First-principles data

* rock-salt MgO, P interstitial, charge +3, no free-carrier scattering, 1e20 defects/cm³: r2SCAN + T-matrix and Boltzmann transport (remark: this method missed its lab check on dopants that give free carriers; the defect's scattering is probably a little low) reduction of the lattice thermal conductivity at 300 K 43 %, added thermal resistivity at 300 K 14 m K/kW